Task: estimate the PBEsol+DMFT result for a (001) slab of AgFe2S3 (film thickness ~11 Å).
Answer: largest lasting moment of a d shell in the paramagnet 2.212 μB and largest instantaneous moment of a d shell 2.587 μB